Calculated properties

When the (01-18) surface of Ti2VMo2 (R-3m) is calculated with r2SCAN, the E_surf is 2.45 J/m².

We ran r2SCAN+rVV10 on Nb6NaSe8 (P-3) and found that its elongation of the Wulff shape is 1.28, its flatness of the Wulff polyhedron is 1, its area fraction of the dominant facet family in the Wulff shape is 46 %, its surface energy weighted by Wulff facet area fractions is 0.98 J/m², its E_f of a 5 nm nanoparticle is -0.894 eV per atom and its ECS sphericity is 0.94.

When a (21-30)-oriented Al3AuTa2 surface (P63/mmc) is calculated with r2SCAN, the workfunction is 4.36 eV.

When a (11-20)-oriented Al3Ir surface (P63/mmc) (slab: large) is calculated with RPBE, the CO adsorption energy using the revised PBE functional of Hammer, Hansen and Nørskov is -1.01 eV.

When a (011)-oriented LiNaAs2S4 surface (P1) is calculated with r2SCAN, the E_surf is 0.18 J/m².

When AuLaBaS3 (Cmcm) is calculated with r2SCAN, the formation enthalpy is -1.89 eV per atom.

When Fe2Ba3O6 (I4/mmm) (element: Fe) is calculated with r2SCAN+rVV10, calibrated, the Fe-57 chemical isomer shift is 0.41 mm/s.

We ran G0W0@r2SCAN on Sn4Sr4O11 (P1) and found that its computed minimum direct gap minus fundamental gap from G0W0, excluding exciton binding is 0.13 eV.

We ran r2SCAN on V2Nb4Si5 (Ibam) and found that its volume per atom is 14.6 A^3/atom.

When Pd15NiB8 (Cm) is calculated with r2SCAN, the shear modulus μ is 47 GPa and the Young modulus is 131 GPa.

When BiYCaSe4 (P2/m) is calculated with HSEsol, the formation enthalpy is -1.54 eV per atom.

We ran r2SCAN+rVV10 on a (100)-oriented Sc2SiSe surface (I41/amd) and found that its E_surf is 0.89 J/m².